When Cs$_2$Ba$_6$Pd in P$\bar{3}$m1, trigonal is calculated with r2SCAN+rVV10, the crystallographic density D$_x$ is 3.39 g/cm^3, the ΔE vs. competing phases is 39 meV/atom, the atomization energy per atom is 2.26 eV/atom and the electronic DOS g(E$_F$) is 0.63 per eV per atom.
When Ba2EuPt2 in P-3m1 is calculated with DFT (PBE), the crystallographic density D$_x$ is 7.19 g/cm^3, the ΔE vs. competing phases is 36 meV/atom, the atomization energy per atom is 4.09 eV/atom and the electronic DOS g(E$_F$) is 0.75 per eV per atom.
In experiments on K2NaAlP2 (phase not stated), the density is 2.1 g/cm³ (orthorhombic, X-ray density). We ran r2SCAN meta-GGA on K$_2$NaAlP$_2$ in Ibam, orthorhombic and found that its crystallographic density D$_x$ is 2.09 g/cm^3, its ΔE vs. competing phases is -62 meV/atom and its atomization energy per atom is 2.90 eV/atom.
We ran r2SCAN meta-GGA on PdAl$_3$ in Cmcm, orthorhombic and found that its cell volume per atom is 16.8 Å3/atom.
We ran HSE06 hybrid DFT on LaRbS2 in R-3m and found that its theoretical E$_g$^dir is 3.74 eV.
We ran DD-r2SCANH with spin-orbit coupling on Cs2CdBr6 in P2/m and found that its offset of the lowest direct gap above the band gap computed with DD-r²SCANH is 0.32 eV.
When Er$_5$Pt$_4$ in R$\bar{3}$m, rhombohedral is calculated with r2SCAN meta-GGA (remark: 4f moments left out), the magnetization M is 0.00 μB/atom.
We ran r2SCAN meta-GGA on ThAu2 in P6/mmm and found that its crystallographic density D$_x$ is 15.24 g/cm^3, its ΔE vs. competing phases is -62 meV/atom, its atomization energy per atom is 5.04 eV/atom and its electronic DOS g(E$_F$) is 0.53 per eV per atom.